| Crystal | Space group | Theory | Result |
|---|---|---|---|
| trigonal CsTlZrF6 | P312, trigonal | r2SCAN meta-GGA | average Bader charge of Cs 0.95 e; average Bader charge of Tl 0.90 e; average Bader charge of Zr 2.86 e; average Bader charge of F -0.79 e |
| trigonal CsSbTeO6 | P312, trigonal | r2SCAN meta-GGA | average Bader charge of Cs 0.93 e; average Bader charge of Sb 3.03 e; average Bader charge of Te 3.38 e; average Bader charge of O -1.22 e |
| monoclinic Ba3Sb2(PO4)4 | C2/c, monoclinic | r2SCAN meta-GGA | average Bader charge of Ba 1.71 e; average Bader charge of Sb 2.07 e; average Bader charge of P 3.85 e; average Bader charge of O -1.54 e |
| orthorhombic Nd2Co3Ga9 | Cmcm, orthorhombic | r2SCAN meta-GGA | average Bader charge of Nd 1.37 e; average Bader charge of Co -0.51 e; average Bader charge of Ga -0.13 e |
| Sn2Ge2O7 | P-1 | r2SCAN meta-GGA | average Bader charge of Sn 2.08 e; average Bader charge of Ge 2.49 e; average Bader charge of O -1.31 e |
| monoclinic HfZrTiNi2Pd2As4 | Pm, monoclinic | r2SCAN meta-GGA | average Bader charge of Hf 1.70 e; average Bader charge of Zr 1.64 e; average Bader charge of Ti 1.49 e; average Bader charge of Ni -0.20 e; average Bader charge of Pd -0.45 e; average Bader charge of As -0.88 e |
| Sr2TiVO6 | C2/m | r2SCAN+U | average Bader charge of Sr 1.63 e; average Bader charge of Ti 2.36 e; average Bader charge of V 2.23 e; average Bader charge of O -1.31 e |
| tetragonal SrLaMgIn | P4mm, tetragonal | r2SCAN meta-GGA | average Bader charge of Sr 1.22 e; average Bader charge of La 0.99 e; average Bader charge of Mg -0.72 e; average Bader charge of In -1.49 e |
| Sc2CoRh | P4/mmm | r2SCAN meta-GGA | average Bader charge of Sc 1.50 e; average Bader charge of Co -1.38 e; average Bader charge of Rh -1.61 e |
| rhombohedral BaTi4Te8 | R-3m, rhombohedral | r2SCAN+rVV10 | average Bader charge of Ba 1.45 e; average Bader charge of Ti 1.47 e; average Bader charge of Te -0.92 e |
| PdAgZn14 | P4/mmm | r2SCAN meta-GGA | average Bader charge of Pd -0.62 e; average Bader charge of Ag -0.34 e; average Bader charge of Zn 0.07 e |
| orthorhombic Ti3NSe | Cmcm, orthorhombic | r2SCAN meta-GGA | average Bader charge of Ti 1.20 e; average Bader charge of N -1.95 e; average Bader charge of Se -1.65 e |
| monoclinic Sr2RhTiO6 | C2/m, monoclinic | r2SCAN meta-GGA | average Bader charge of Sr 1.63 e; average Bader charge of Rh 1.65 e; average Bader charge of Ti 2.30 e; average Bader charge of O -1.20 e |
| tetragonal Zr4MoAu3 | P4/mmm, tetragonal | r2SCAN meta-GGA | average Bader charge of Zr 1.44 e; average Bader charge of Mo -1.15 e; average Bader charge of Au -1.53 e |
| LaPd4Zn6 | P-6m2 | r2SCAN meta-GGA | average Bader charge of La 1.63 e; average Bader charge of Pd -0.80 e; average Bader charge of Zn 0.27 e |
| triclinic Li2OsO4 | P-1, triclinic | r2SCAN meta-GGA | average Bader charge of Li 0.90 e; average Bader charge of Os 2.53 e; average Bader charge of O -1.08 e |